Calculated properties

crystal  symmetry  system  functional  remark  result
3C-CSi  F-43m, cubic  K_C center, N_defect = 1e20 cm^-3, charge state +3, free-carrier scattering omitted  PBEsol (partly with r2SCAN force constants) + T-matrix and Boltzmann transport  the same calculation in r2SCAN missed its lab check on dopants that give free carriers; the defect's scattering is probably a little low; may not be converged in the phonon mesh; from a small supercell, whose images affect the defect strongly  lattice thermal conductivity (LTC) at T = 200 K 249 W m-1 K-1; lattice thermal conductivity (LTC) at T = 400 K 152 W m-1 K-1; lattice thermal conductivity (LTC) at T = 600 K 112 W m-1 K-1
NbSiAs  P4/nmm  r2SCAN structure  r²SCAN  -  ballistic conductance per unit area across the (001) plane 0.136 ×10¹⁵ S/m²; ballistic conductance per unit area across the (100) plane 0.163 ×10¹⁵ S/m²; ballistic conductance per unit area across the (110) plane 0.163 ×10¹⁵ S/m²; ballistic conductance per unit area across the (101) plane 0.163 ×10¹⁵ S/m²; ballistic conductance per unit area across the (111) plane 0.163 ×10¹⁵ S/m²
Sc(C2H4)Cp2 adsorbed on Al/Sc-terminated Al3Sc(111)  -  -  rev-vdW-DF2  this method missed its lab check  formation energy relative to Sc(s), CH₄(g) and H₂(g) 9.78 eV
β-Si3N4  P63/m  vacancy of N next to a vacancy of Si, on the N site with 3 Si neighbours at a mean 1.73 Å, net spin 1 μB at charge 0 and 0 μB at charge -1, in a metastable form at charge -1  HSE06  -  configuration-coordinate difference ΔQ between the q = 0 and q = -1 equilibrium geometries 1.42 amu^½ Å; maximum ionic displacement between the 0 and -1 charge states 0.17 angstrom